Compound	System	Method	Remark	Result
interstitial C near the interface of SiO2 on 4H-SiC(1-100)	3.9 Å into the 4H-SiC from interface 1, bonded to 1 C + 2 Si at charge +2, bonded to 1 C + 3 Si at charge -2	DFT-HSE06	one site in one model	total spin moment in charge state +1 1 Bohr magnetons; distance from the C atom to its nearest bonded neighbour, C, charge state +1 1.309 Å; atomic charge of C in the intrinsic atomic orbital basis, charge state +1 -0.45 e; Hirshfeld spin population of the most spin-polarized atom, C, charge state +1 0.30 Bohr magnetons
interstitial-type O defect near the boundary of non-crystalline Al2O3 on non-crystalline InGa3Zn2O8	on the a-Al2O3 side, 2.9 Å from interface 2, bonds: 2 O at charge +2, 3 Al at charge -2	DFT-HSE06	one site in one model	total spin moment in charge state +1 1 Bohr magnetons; distance from the O atom to its nearest bonded neighbour, O, charge state +1 1.301 Å; atomic charge of O in the intrinsic atomic orbital basis, charge state +1 -0.12 e; Hirshfeld spin population of the most spin-polarized atom, O, charge state +1 0.54 Bohr magnetons